First-principles data

r²SCAN+rVV10 gives melt-quenched amorphous Sn0.8Zn0.2O1.8 (remark: a learned potential made the glass) a dielectric constant (electronic part) of 4.32 and a zero-frequency dielectric constant of 15.7.
r²SCAN+rVV10 gives melt-quenched amorphous Zr0.8Mg0.12Sr0.08O1.38N0.28 (remark: a learned potential made the glass) a dielectric constant (electronic part) of 4.88 and a zero-frequency dielectric constant of 23.2.
r²SCAN+rVV10 predicts that melt-quenched amorphous HfO2-doped Y2O3 (13.1 mol% HfO2) (remark: a learned potential made the glass) has a dielectric constant (electronic part) of 3.98 and a zero-frequency dielectric constant of 21.1.
r²SCAN+rVV10 predicts that amorphous Al39Si35Ba26 oxide (remark: a learned potential made the glass) has a dielectric constant (electronic part) of 2.63 and a zero-frequency dielectric constant of 9.11.
r²SCAN+rVV10 predicts that melt-quenched amorphous Nb2O5-TiO2-TeO2 (21.2 mol% Nb2O5 and 8.5 mol% TiO2, balance TeO2) (remark: a learned potential made the glass) has a dielectric constant (electronic part) of 4.77 and a zero-frequency dielectric constant of 24.6.
r²SCAN+rVV10 predicts that melt-quenched amorphous B2O3-SiO2 (35.1 mol% B2O3, balance SiO2) (remark: a learned potential made the glass) has a dielectric constant (electronic part) of 2.19 and a zero-frequency dielectric constant of 3.66.
r²SCAN+rVV10 gives melt-quenched amorphous BaO-TiO2-TeO2 (34 mol% BaO and 7 mol% TiO2, balance TeO2) (remark: a learned potential made the glass) a dielectric constant (electronic part) of 3.71 and a zero-frequency dielectric constant of 19.3.
r²SCAN+rVV10 predicts that melt-quenched amorphous ZrO2-SiO2-HfO2 (29 mol% SiO2 and 8 mol% HfO2, balance ZrO2) (remark: a learned potential made the glass) has a dielectric constant (electronic part) of 3.93 and a zero-frequency dielectric constant of 16.4.
r²SCAN+rVV10 predicts that melt-quenched amorphous TiO2-La2O3-HfO2 (32.9 mol% HfO2 and 22 mol% La2O3, balance TiO2) (remark: a learned potential made the glass) has a dielectric constant (electronic part) of 4.50 and a zero-frequency dielectric constant of 24.2.
r²SCAN+rVV10 predicts that amorphous Zr84Al16 oxide (remark: a learned potential made the glass) has a dielectric constant (electronic part) of 4.38 and a zero-frequency dielectric constant of 21.6.
r²SCAN+rVV10 predicts that amorphous Sb20Ag15Ge15Se50 (remark: a learned potential made the glass) has a dielectric constant (electronic part) of 12.9 and a zero-frequency dielectric constant of 26.0.
r²SCAN+rVV10 predicts that melt-quenched amorphous Hf0.72Si0.28O0.8N0.8 (remark: a learned potential made the glass) has a dielectric constant (electronic part) of 5.14 and a zero-frequency dielectric constant of 19.7.
r²SCAN+rVV10 gives melt-quenched amorphous ZrO2-TiO2-SiO2 (35 mol% TiO2 and 26 mol% SiO2, balance ZrO2) (remark: a learned potential made the glass) a dielectric constant (electronic part) of 4.12 and a zero-frequency dielectric constant of 17.1.
r²SCAN+rVV10 predicts that melt-quenched amorphous Se48Ge35As17 (remark: a learned potential made the glass) has a dielectric constant (electronic part) of 9.96 and a zero-frequency dielectric constant of 15.7.
r²SCAN+rVV10 gives amorphous Ge51Ti49 oxide (remark: a learned potential made the glass) a dielectric constant (electronic part) of 3.79 and a zero-frequency dielectric constant of 12.0.
r²SCAN+rVV10 predicts that amorphous B48N44H8 at 2.924 g/cm³ (remark: a learned potential made the glass) has a dielectric constant (electronic part) of 5.13 and a zero-frequency dielectric constant of 8.74.
r²SCAN+rVV10 gives melt-quenched amorphous TiO2-SiO2 (36 mol% SiO2, balance TiO2) (remark: a learned potential made the glass) a dielectric constant (electronic part) of 3.92 and a zero-frequency dielectric constant of 13.7.
r²SCAN+rVV10 gives melt-quenched amorphous Al0.39B0.32Si0.29O0.67N0.65 (remark: a learned potential made the glass) a dielectric constant (electronic part) of 3.30 and a zero-frequency dielectric constant of 8.19.
r²SCAN+rVV10 predicts that melt-quenched amorphous Bi2O3-doped TiO2 (9.3 mol% Bi2O3) (remark: a learned potential made the glass) has a dielectric constant (electronic part) of 5.74 and a zero-frequency dielectric constant of 35.7.
r²SCAN+rVV10 predicts that amorphous Ta59Hf18Zr18Si5 oxide (remark: a learned potential made the glass) has a dielectric constant (electronic part) of 4.20 and a zero-frequency dielectric constant of 18.3.
r²SCAN+rVV10 gives melt-quenched amorphous HfO2-La2O3-SrO (19 mol% La2O3 and 10.7 mol% SrO, balance HfO2) (remark: a learned potential made the glass) a dielectric constant (electronic part) of 4.13 and a zero-frequency dielectric constant of 20.7.
r²SCAN+rVV10 gives melt-quenched amorphous Si0.49B0.37Al0.14O0.73N0.68 (remark: a learned potential made the glass) a dielectric constant (electronic part) of 3.05 and a zero-frequency dielectric constant of 6.09.
r²SCAN+rVV10 predicts that amorphous Hf93La7 oxide (remark: a learned potential made the glass) has a dielectric constant (electronic part) of 4.35 and a zero-frequency dielectric constant of 21.7.
r²SCAN+rVV10 predicts that melt-quenched amorphous Si0.46C0.47H0.07 (ρ = 2.672 g/cm³) (remark: a learned potential made the glass) has a dielectric constant (electronic part) of 7.49 and a zero-frequency dielectric constant of 11.9.
r²SCAN+rVV10 predicts that melt-quenched amorphous TiO2-Bi2O3-Nb2O5 (23.2 mol% Bi2O3 and 17.6 mol% Nb2O5, balance TiO2) (remark: a learned potential made the glass) has a dielectric constant (electronic part) of 5.42 and a zero-frequency dielectric constant of 33.7.
r²SCAN+rVV10 predicts that melt-quenched amorphous Si0.465N0.535 (ρ = 2.68 g/cm³) (remark: a learned potential made the glass) has a dielectric constant (electronic part) of 4.73 and a zero-frequency dielectric constant of 8.74.
r²SCAN+rVV10 predicts that melt-quenched amorphous SiO2-B2O3-GeO2 (20.5 mol% B2O3 and 18.1 mol% GeO2, balance SiO2) (remark: a learned potential made the glass; the cells have voids) has a dielectric constant (electronic part) of 2.18 and a zero-frequency dielectric constant of 3.80.
r²SCAN+rVV10 predicts that melt-quenched amorphous Se73Sn15Ge12 (remark: a learned potential made the glass) has a dielectric constant (electronic part) of 7.56 and a zero-frequency dielectric constant of 12.6.
r²SCAN+rVV10 gives melt-quenched amorphous TiO2-Ta2O5-Nb2O5-TeO2 (23.8 mol% TeO2, 14.9 mol% Ta2O5 and 4.2 mol% Nb2O5, balance TiO2) (remark: a learned potential made the glass) a dielectric constant (electronic part) of 4.93 and a zero-frequency dielectric constant of 25.5.
r²SCAN+rVV10 gives amorphous Hf58Ta30Si12 oxide (remark: a learned potential made the glass) a dielectric constant (electronic part) of 3.99 and a zero-frequency dielectric constant of 15.9.
r²SCAN+rVV10 predicts that melt-quenched amorphous Ta2O5-ZrO2 (40.8 mol% Ta2O5, balance ZrO2) (remark: a learned potential made the glass) has a dielectric constant (electronic part) of 4.54 and a zero-frequency dielectric constant of 22.3.
r²SCAN+rVV10 gives melt-quenched amorphous Al2O3-GeO2 (33.3 mol% Al2O3, balance GeO2) (remark: a learned potential made the glass) a dielectric constant (electronic part) of 2.93 and a zero-frequency dielectric constant of 8.01.